Simulation summary

Q: What does the RPA on a second structure type (on r²SCAN's orbitals) give for In2GeSe (space group I-42d)?
A: The relative energy of the α-NaFeO2-type form by the RPA is 123 meV per atom and the absolute RPA energy difference from the α-NaFeO2-type form is 123 meV per atom.

Task: estimate the the RPA on a second structure type (on r²SCAN's orbitals) result for chalcopyrite copper indium ditelluride.
Answer: relative energy of the α-NaFeO2-type form by the RPA 181 meV per atom and absolute RPA energy difference from the α-NaFeO2-type form 181 meV per atom

Task: estimate the the RPA on a second structure type (on r²SCAN's orbitals) result for chalcopyrite copper indium selenide.
Answer: relative energy of the α-NaFeO2-type form by the RPA 148 meV per atom and absolute RPA energy difference from the α-NaFeO2-type form 148 meV per atom

Task: estimate the the RPA on a second structure type (on r²SCAN's orbitals) result for AgCuI2 (space group I-42d).
Answer: relative energy of the α-NaFeO2-type form by the RPA 113 meV per atom and absolute RPA energy difference from the α-NaFeO2-type form 113 meV per atom